DFT results

PtNiS$_{2}$ (space group #47); HSE; calculated bandgap energy: 1.01 eV
VBr$_{3}$ (space group #148); r²SCAN+rVV10, averaged at 300 K; direction-averaged hole mass: 7.86 m₀
MgBaCs$_{2}$Cl$_{6}$ (space group #225); r²SCAN+rVV10; calculated lowest direct bandgap: 5.78 eV
CsAuSe2 (space group P4/mbm); r²SCAN+rVV10; calculated bandgap energy: 1.03 eV
Ta$_{2}$Se (space group #129); r²SCAN; planar-surface α$_{s}$: 46 %; light transmittance τ$_{v}$ of a layer of thickness 200 nm under daylight illumination: 0.0 %; reflectance R at λ = 633 nm: 52 %; plasmonic quality factor −ε$_{1}$/ε$_{2}$ at 633 nm: 0.11; polarization contrast in reflectance at 633 nm: 10 points
RbIO$_{3}$ (space group #9); DD-r²SCANH with spin-orbit coupling; bandgap difference (lowest direct − fundamental, DD-r2SCANH): 0.66 eV
BaBr$_{2}$ (space group #57); r²SCAN+rVV10; net magnetization: 0.00 μB per atom
trigonal NaZr₂CO₂ (space group No. 164); r²SCAN; electrical resistivity of a square nanowire 8 nm wide at 300 K (r2SCAN): 30.2 micro-ohm cm